Calculated properties

orthorhombic C₆H₅AgN₂S (space group P2₁2₁2₁)
functional: r²SCAN+rVV10 shifted to the HSE06 gap
refractive index in the long-wavelength limit: 1.85
ε$_∞$: 3.40
real part of the complex refractive index at 589 nm: 1.90
long-wavelength birefringence: 0.362
optical anisotropy Δn (589 nm): 0.403
Abbe's number: 23